First-principles data

With DFT (r2SCAN), we obtain for trigonal Ni2Co in P-3m1 a calculated energy gap of 0.00 eV.
Calculations on monoclinic Ir2BiO7 in P21/c with r²SCAN+rVV10 yield a calculated energy gap of 0.00 eV.
Calculations on monoclinic NiCu2Na4F10 in P21 with hybrid DFT (HSE06) yield a calculated energy gap of 3.80 eV.
Calculations on orthorhombic CoRb2O3 in Cmce with DFT (r2SCAN) yield a calculated energy gap of 1.38 eV.
Calculations on hexagonal Zn2CuO3 in P63/mmc with DFT (r2SCAN) yield a calculated energy gap of 0.00 eV.
With hybrid DFT (HSE06), we obtain for Li2GeIrO6 in Pnn2 a calculated energy gap of 1.96 eV.
Calculations on rhombohedral GeSi2Te3 in R3m with hybrid DFT (HSE06) yield a calculated energy gap of 0.00 eV.
With hybrid DFT (HSE06), we obtain for rhombohedral SnLu6Ba6Rb8Te7O42 in R-3 a calculated energy gap of 3.22 eV.
Calculations on Ac3BiTe3 in R3c with HSE06 with spin-orbit coupling yield a calculated energy gap of 0.73 eV.
Calculations on rhombohedral Al4AcLa3O12 in R-3c with hybrid DFT (HSE06) yield a calculated energy gap of 5.33 eV.
With GW (G₀W₀@r²SCAN), we obtain for orthorhombic Ba(VO)2F8·H2O in Fdd2 (start: r²SCAN) a calculated energy gap of 7.62 eV.
With B3LYP, we obtain for MgTa2N4 in Fd-3m a calculated energy gap of 1.65 eV.
With r²SCAN+rVV10, we obtain for monoclinic Ni3GeS5 in P21/m a calculated energy gap of 0.00 eV.
With r²SCAN+rVV10, we obtain for Be(NO3)F in R32 a calculated energy gap of 4.25 eV.
With hybrid DFT (HSE06), we obtain for Na2S4O6·2H2O in C2 a calculated energy gap of 4.82 eV.
Experiment gives GaAs0.5Sb0.5 (alloy, F-43m) a band gap of 0.81 eV. Calculations on orthorhombic Ga2SbAs in Pna21 with G0W0 with spin-orbit coupling yield a calculated energy gap of 0.97 eV.
Calculations on YAu3O3 in P1 with DFT (r2SCAN) yield a calculated energy gap of 0.00 eV.
With r²SCAN+rVV10, we obtain for rhombohedral Be3Sb2P4 in R-3m a calculated energy gap of 0.00 eV.
Calculations on monoclinic ZrPdCoO6 in Pc with r²SCAN+U yield a calculated energy gap of 0.00 eV.
With DFT (r2SCAN), we obtain for cubic Ni23La6 in Fm-3m a calculated energy gap of 0.00 eV.
Calculations on trigonal HfGa2ZnS6 in P-3m1 with r²SCAN+rVV10 yield a calculated energy gap of 0.38 eV.
With hybrid DFT (HSE06), we obtain for PbHfF8 in I-4m2 a calculated energy gap of 4.38 eV.
Calculations on AlRhZrO5 in Pc with DFT (r2SCAN) yield a calculated energy gap of 1.66 eV.
Calculations on triclinic C26H26O2N10S14 in P-1 with HSE06+D3 yield a calculated energy gap of 1.98 eV.